Computed values

formula  symmetry  method  remark  result
triclinic Na6Cu9P8O32  P-1  r2SCAN shifted to the HSE06 gap  -  photon energy at which the direct absorption coefficient reaches 1 μm⁻¹ 3.87 eV; calculated energy difference ΔE (absorption onset minus band gap) 0.30 eV; photon energy at which the direct absorption coefficient reaches 10 μm⁻¹ 4.18 eV; coefficient of direct absorption for 589 nm light 0.00 per μm; ideal PCE at 0.5 μm absorber thickness (direct transitions only) 0.2 %
hexagonal Sn2Al3RuSc3  P-62m  DFT-r2SCAN  -  enthalpy of formation -0.7 eV per atom
cubic ZnNiFeTi  F-43m  DFT-r2SCAN  -  imaginary part of the interband dielectric function at 3 eV 20; imaginary part of the interband dielectric function at 5 eV 7.8
monoclinic Y2CeTl3Te6  C2/m  r2SCAN+rVV10  -  magnitude of the Ce spin magnetic moment with spin-orbit coupling 1.04 μ_B
monoclinic PaLaK2Te4  P2/m  r2SCAN+rVV10  -  n(Pa 5f) per atom summed over filled states 1.9; Pa 5f-band center vs. EF (occupied states) -0.69 eV; n(Te 5s) per atom summed over filled states 1.7; Te 5s-band center vs. EF (occupied states) -11.56 eV; n(Te 5p) per atom summed over filled states 4.7; Te 5p-band center vs. EF (occupied states) -3.18 eV
Sc2BiSe  R-3m  DFT-r2SCAN  -  real dielectric function ε1(633 nm) 6.1; ε″(633 nm) 11
half-Heusler PtScSb  -  r2SCAN + spin-orbit coupling  -  valence-band split-off energy 0.65 eV; valence-band spin splitting Δv 0.00 meV; spin splitting ΔCB 15 meV; CB spin-splitting coefficient α 0.26 eV Å
Ca2Cu3AlSi4  P-4m2  DFT-r2SCAN  -  average Bader volume of Ca 12.9 Å3; average Bader volume of Cu 15.7 Å3; average Bader volume of Al 7.3 Å3; average Bader volume of Si 21.1 Å3
SrGa2Al  Pnma  DFT-r2SCAN  -  bulk modulus B 56 GPa
Cu4ScS4  I-42m  DFT-r2SCAN  -  colour parameter L* 53; a* coordinate in CIELAB color space 2; b* (CIELAB color) -12; chroma in the CIE L*a*b* colour space 13
monoclinic SnCuLaS3  P21/m  DFT-HSE06  -  calculated minimum vertical gap between the valence and conduction bands 2.38 eV; calculated Eg^SOC 2.14 eV; calculated lowest direct energy gap with spin–orbit effects 2.37 eV
Rb2PtCl2F4  I4/mmm  DFT-r2SCAN  -  n-type DOS effective mass 1.3 m_e; NC (300 K) 3.6e+19 cm^-3; E_CB2 − E_CB1 0.97 eV; mh 3.1 m_e; valence-band density-of-states effective mass 5.5 m_e; effective valence band density of states (300 K) 3.2e+20 cm^-3
tetragonal FeLaP  P4/nmm  r2SCAN+rVV10  -  11 component of the elastic stiffness tensor in Voigt notation 153 GPa; 12 component of the elastic stiffness tensor in Voigt notation 11.9 GPa; 13 component of the elastic stiffness tensor in Voigt notation 24.7 GPa; 33 component of the elastic stiffness tensor in Voigt notation 39.0 GPa; 44 component of the elastic stiffness tensor in Voigt notation 24.9 GPa; 66 component of the elastic stiffness tensor in Voigt notation 99.8 GPa
tetragonal LaB2C2  I4/mcm  DFT-r2SCAN  -  principal component of the electric field gradient at the lanthanum site -6.79 ×10²¹ V/m²; La-site field-gradient asymmetry parameter 0.00; unsigned quadrupole coupling constant (QCC) of La 33.8 MHz; highest La NQR frequency 7.25 MHz; principal component of the electric field gradient at the boron site 1.50 ×10²¹ V/m²; B-site field-gradient asymmetry parameter 0.24
Sc2O(TeO3)2  C2/c  DFT-r2SCAN  -  me* 2.10 m_e
tetragonal Zn2NbTi3  P4/mmm  DFT-r2SCAN  metallic, and in good metals electrons carry most of the heat  PBEsol Wiedemann-Franz electronic thermal conductivity κel at 300 K 15 W/(m K); B/G ratio 2.57; longitudinal sound velocity 5.20 km/s; transverse elastic wave velocity vt 2.63 km/s; mean sound velocity vm 2.95 km/s; TD 347 K; κ_min 0.91 W/(m K)
D022-MgAl3  I4/mmm  DFT-r2SCAN  -  imaginary part of the interband dielectric function at 3 eV 7.3; imaginary part of the interband dielectric function at 5 eV 1.3
orthorhombic In2Rh3Mg3  Pmmm  DFT-r2SCAN  -  reflectance at 450 nm 41 %; reflectance at 550 nm 51 %; reflectance at 633 nm 58 %; reflectance at 650 nm 58 %
orthorhombic ThCuRbS3  Cmcm  r2SCAN+rVV10  -  calculated Eg 2.2 eV
orthorhombic Na2Pb2C3O9  Amm2  DFT-r2SCAN  -  average Bader volume of Na 9.0 Å3; average Bader volume of Pb 20.4 Å3; average Bader volume of C 3.4 Å3; average Bader volume of O 16.0 Å3
monoclinic SnGa4Zn2  C2/m  DFT-r2SCAN  -  resistivity–mean free path product along the worst axis 10.8 ×10⁻¹⁶ Ω m²
monoclinic Al2SrAs2  P2/m  DFT-r2SCAN  -  11 component of the elastic stiffness tensor in Voigt notation 100 GPa; 12 component of the elastic stiffness tensor in Voigt notation 45.2 GPa; 13 component of the elastic stiffness tensor in Voigt notation 24.8 GPa; 22 component of the elastic stiffness tensor in Voigt notation 123 GPa; 23 component of the elastic stiffness tensor in Voigt notation 13.6 GPa; 33 component of the elastic stiffness tensor in Voigt notation 129 GPa
cubic SnHgRa2  Fm-3m  r2SCAN shifted to the HSE06 gap  -  coefficient of direct absorption for 589 nm light 100 per μm; ideal PCE at 0.5 μm absorber thickness (direct transitions only) 4.9 %
HoScO3  Pnma  DFT-r2SCAN  -  B/G ratio 2.02; longitudinal sound velocity 6.53 km/s; transverse elastic wave velocity vt 3.57 km/s; mean sound velocity vm 3.98 km/s; TD 516 K; κ_min 1.4 W/(m K)